Calculated properties

With r²SCAN+rVV10, we obtain for the reaction AsH3(g) + Cl* → AsH2* + HCl(g) (exchange with a surface group; the two bonds swap partners) at a surface Ge atom next to Si on chlorine-terminated Si(001)-2×1 surface (calculated in a cell of 2.36 square nanometers) (remark: its k-points omit Γ, so the gap may be too wide) a highest occupied level of the slab (before the step, relative to vacuum) of -6.40 eV, a lowest unoccupied level of the slab (before the step, relative to vacuum) of -4.56 eV, a highest occupied level of the slab (after the step, with any gaseous product gone, relative to vacuum) of -6.25 eV and a lowest unoccupied level of the slab (after the step, with any gaseous product gone, relative to vacuum) of -4.41 eV.
Calculations on the clean p(2×2)-reconstructed Ge(100) surface with asymmetric (buckled) dimers after uptake of 3.1 F atoms/nm² (simulation cell with a 1.28 nm² cross-section parallel to the surface) with HSE06//r²SCAN+rVV10 (remark: r2SCAN+rVV10 missed its lab check on level shifts) yield a highest occupied level of the slab (relative to vacuum) of -6.31 eV and a lowest unoccupied level of the slab (relative to vacuum) of -5.38 eV.
With r²SCAN+rVV10, we obtain for the etch step *AlF2 + HF(g) → *AlF2-F + H (on 1 O) (HF splitting its H-F bond) on amorphous Al2O3 with 7.2 F per nm² (at a site with one Al that starts bonded to F at 1.65, F at 1.72, O at 1.79 and O at 1.82 Å, 1.11 nm² cell) (remark: one patch of a glass that a learned potential made; one site of one small amorphous model; the surface is metastable, as it has a lower form) a highest occupied level of the slab (before the step, relative to vacuum) of -8.39 eV, a lowest unoccupied level of the slab (before the step, relative to vacuum) of -3.91 eV and a change in the cell's outward dipole (at the transition state, from the surface before the step) of 0.04 e Å.
With r²SCAN+rVV10, we obtain for a neutral Sn atom on Si's site in H-covered Si(001)-2×1 (2.36 nm² cell) (remark: its k-points omit Γ, so the gap may be too wide) a highest occupied level of the slab (with Sn in the top atomic layer, relative to vacuum) of -5.01 eV, a lowest unoccupied level of the slab (with Sn in the top atomic layer, relative to vacuum) of -3.65 eV, a highest occupied level of the slab (with Sn in the second atomic layer, relative to vacuum) of -5.01 eV and a lowest unoccupied level of the slab (with Sn in the second atomic layer, relative to vacuum) of -3.65 eV.
With r²SCAN+rVV10, we obtain for the etch step (*Si)(*SiH)SiF2 + HF(g) + H2O(g) → (*Si)SiF3 + *SiH2 + H2O(g) (HF breaking the Si-Si chain bond, with H2O as the proton's relay; once the site has reacted with 1 HF) on (110)-oriented silicon in which every top surface atom carries one H atom (computational cell spanning 1.25 nm² in the surface plane) (remark: its k-points omit Γ, so the gap may be too wide) a highest occupied level of the slab (before the step, relative to vacuum) of -5.50 eV, a lowest unoccupied level of the slab (before the step, relative to vacuum) of -3.45 eV and a highest occupied level of the slab (after the step, with any gaseous product gone, relative to vacuum) of -5.65 eV.
Calculations on the etch step (*O)Si(OH)3 + H2O(g) → *OH + Si(OH)4(g) (H2O breaking the last Si-O back bond; once the site has reacted with 2 H2O) on amorphous SiO<sub>2</sub> surface bearing 4.1 OH per square nanometer (initial coordination shell of the reacting Si: 4 O at 1.61, 1.61, 1.63 and 1.65 Å, scissile bond 1.63 Å, supercell area 1.45 nm²) with r²SCAN+rVV10 (remark: one patch of a glass that a learned potential made; one site of one small amorphous model; the surface is metastable, as it has a lower form) yield a highest occupied level of the slab (before the step, relative to vacuum) of -8.03 eV, a lowest unoccupied level of the slab (before the step, relative to vacuum) of -1.81 eV, a highest occupied level of the slab (after the step, with any gaseous product gone, relative to vacuum) of -8.14 eV and a lowest unoccupied level of the slab (after the step, with any gaseous product gone, relative to vacuum) of -1.99 eV.
With r²SCAN+rVV10, we obtain for the etch step (*N)2(*NH)Si(OH) + HF(g) → (*N)2(*NH)SiF + H2O(g) (HF replacing OH) on β-Si<sub>3</sub>N<sub>4</sub>(0001) (NH<sub>2</sub>: 6.0 nm⁻², NH: 6.0 nm⁻²) (computational cell spanning 1.50 nm² in the surface plane) a highest occupied level of the slab (before the step, relative to vacuum) of -4.49 eV, a lowest unoccupied level of the slab (before the step, relative to vacuum) of -0.58 eV and a change in the cell's outward dipole (at the transition state, from the surface before the step) of 0.11 e Å.
With r²SCAN+rVV10, we obtain for initially clean monoclinic HfO<sub>2</sub>(-111) with 0.8 O per nm² each replaced by 2 Br (simulation cell with a 1.31 nm² cross-section parallel to the surface) a highest occupied level of the slab (relative to vacuum) of -6.92 eV and a lowest unoccupied level of the slab (relative to vacuum) of -2.78 eV.
With HSE06-D3(BJ)//r²SCAN+rVV10, we obtain for wurtzite CoO(0001) with 5.7 bridging OH per nm² (a model of native cobalt oxide) (cell footprint 1.40 nm²) a highest occupied level of the slab (relative to vacuum) of -5.26 eV and a lowest unoccupied level of the slab (relative to vacuum) of -2.65 eV.
Calculations on the etch step *Al + *OH + HBr(g) → *Al-Br + H2O(g) (HBr turning OH into H2O) on (OH + H)/AlN(10-10) (1 OH per top Al site, 1 H per top N site) (computational cell spanning 0.93 nm² in the surface plane) with r²SCAN+rVV10 (remark: the surface is metastable, as it has a lower form) yield a highest occupied level of the slab (before the step, relative to vacuum) of -6.95 eV, a lowest unoccupied level of the slab (before the step, relative to vacuum) of -1.85 eV, a highest occupied level of the slab (after the step, with any gaseous product gone, relative to vacuum) of -7.26 eV and a lowest unoccupied level of the slab (after the step, with any gaseous product gone, relative to vacuum) of -2.18 eV.
Calculations on a full inhibitor layer of bis(dimethylamino)dimethylsilane (bound by SiMe2(NMe2)2 + 2 H* → SiC4H13N* + C2H7N) on amorphous WO3 with 4.1 OH per nm² (a model of tungsten's native oxide) (1.46 nm² cell, 2.0 molecules per nm²) with r²SCAN+rVV10 (remark: one patch of a glass that a learned potential made; the first product reacted further) yield a highest occupied level of the slab (relative to vacuum) of -5.32 eV and a lowest unoccupied level of the slab (relative to vacuum) of -2.69 eV.
Calculations on a MoS<sub>2</sub> nanosheet one layer thick, carrying 1.4 F adatoms per square nanometre (simulation cell with a 1.40 nm² cross-section parallel to the surface) with r²SCAN+rVV10 yield a highest occupied level of the slab (relative to vacuum) of -6.38 eV and a lowest unoccupied level of the slab (relative to vacuum) of -4.80 eV.
Calculations on the etch step *InF + *O + HF(g) + H2O(g) → *InF-F + *O-H + H2O(g) (HF splitting its H-F bond over InF and O, with H2O as the proton's relay) on fluorinated (111) facet of bixbyite-phase In<sub>2</sub>O<sub>3</sub> with 3.4 bridge-bonded F per nm² (at a site with one In that starts bonded to O at 2.15, O at 2.16, O at 2.20, O at 2.25, O at 2.27 and F at 2.28 Å, 1.78 nm² cell) with r²SCAN+rVV10 yield a highest occupied level of the slab (before the step, relative to vacuum) of -7.26 eV and a lowest unoccupied level of the slab (before the step, relative to vacuum) of -5.52 eV.
With r²SCAN+rVV10, we obtain for a neutral Ga atom on Al's site in clean (11-20) AlN (calculated in a cell of 1.07 square nanometers) (remark: its k-points omit Γ, so the gap may be too wide) a highest occupied level of the slab (with Ga in the fifth atomic layer, relative to vacuum) of -6.13 eV and a lowest unoccupied level of the slab (with Ga in the fifth atomic layer, relative to vacuum) of -2.07 eV.
Calculations on the etch step NF3(g) → F (on 1 Mg) + NF2 (on 3 Mg and 1 O) (NF3 breaking its N-F bond) on clean MgO(100) surface (computational cell spanning 1.41 nm² in the surface plane) with r²SCAN+rVV10 yield a highest occupied level of the slab (before the step, relative to vacuum) of -5.47 eV, a lowest unoccupied level of the slab (before the step, relative to vacuum) of -1.40 eV and a change in the cell's outward dipole (at the transition state, from the surface before the step) of -0.39 e Å.
With r²SCAN+rVV10, we obtain for initially bare diamond(100), with symmetric dimers (2×1), after adsorbing 19.8 F per nm² (1.01 nm² cell) (remark: a rebuilt layer, which a real surface needn't reach; r2SCAN+rVV10's magnetism here may be an artefact; this coverage is unstable against its neighbours, or a lower structure was missed; this method missed its lab check on level shifts) a highest occupied level of the slab (relative to vacuum) of -7.72 eV and a lowest unoccupied level of the slab (relative to vacuum) of -5.14 eV.